DFT results

Ag (Fm-3m), (111) surface, 14.4 Å film; PBE; DOS within ~0.2 eV of E_F: 0.292 states/eV per atom
Zr3MoN4 (P-6m2), (11-20) surface, 7.8 Å film; r2SCAN; DOS within ~0.2 eV of E_F: 0.555 states/eV per atom
ordered Ta₀.₅Nb₀.₅ (Pm-3m), (110) facet, slab thickness = 7.0 Å; RPBE; DOS within ~0.2 eV of E_F: 1.169 states/eV per atom
Ge6 Nb1 Ta2, (001) film, t_film ≈ 14 Å, surface ∥ parent {0001}_hex; optB86b-vdW; DOS within ~0.2 eV of E_F: 0.656 states/eV per atom
Li1 Ni1 P1, (100) film, ~8 Å thick, indexed on the ordered crystal's axes, outermost Li replaced by Cd; PBEsol; DOS within ~0.2 eV of E_F: 0.648 states/eV per atom
Fe1 Li1 S1 Se1 (P3m1); PBEsol; DOS within ~0.2 eV of E_F: 0.561 states/eV per atom; average Fermi velocity: 4.106 10⁵ m/s
Sn (Fm-3m), (110) surface, 6.8 Å film; LDA; DOS within ~0.2 eV of E_F: 0.410 states/eV per atom
HfPdBi (I4mm); WC; DOS within ~0.2 eV of E_F: 0.480 states/eV per atom; average Fermi velocity: 5.345 10⁵ m/s